Calculated properties

r2SCAN run on a-InGaZnO (In:Ga:Zn = 10:1:1), O atom (bonded to 2 In and 1 Ga; 2.94 Å from the defect) at an O vacancy holding one H (charge -1; as H on metal; the missing O was bonded to 3 In; nearest metals Ga at 1.6 Å, In at 2.1 Å, In at 2.1 Å, In at 2.2 Å and In at 3.9 Å) (remark: such values missed their lab check; a learned potential made the glass; it may ionize in a larger cell; metals trap two of the electrons, and in HSE06 such forms are almost never as stable as charge +1) finished: quadrupole coupling C_Q of ¹⁷O = 4.06 MHz, field-gradient asymmetry η = 0.33
ωB97M-V//ωB97X-D3(BJ) run on TaBr4⁺ + Br + 2e⁻ channel in electron ionization of gaseous TaBr5 (remark: not checked against measurements) finished: thermochemical threshold energy at 0 K = 9.68 eV
HSE06 on r2SCAN+rVV10 geometries run on wurtzite AlN alloyed with Lu at 8.33% of the cation sites, (0001)-oriented film at +1% biaxial strain, single Al44Lu4N48 special quasirandom structure, lowest unconstrained polarization-switching path found for 48 formula units (remark: not checked against measurements) finished: switching barrier = 73.5 meV per formula unit
RPBE//rev-vdW-DF2 run on CH2CHC(O)CHCCC(ads) on Ir(211) (remark: the same calculation in rev-vdW-DF2 missed its lab check) finished: formation energy (against CH4(g), H2O(g) and H2(g)) = 9.89 eV